Calculated properties

- triclinic AgNb2F12 (P-1): r2SCAN+rVV10 and HSE06 ε(0) 6.3
- monoclinic Gd2HfO5 (C2/c): r2SCAN and HSE06 ε(0) 20.4
- tetragonal SrLa2Fe2O7 (I4mm): r2SCAN+U and HSE06 ε(0) 72.4
- monoclinic Ge4SiS6 (Cc): r2SCAN and r2SCAN+rVV10 ε(0) 13.3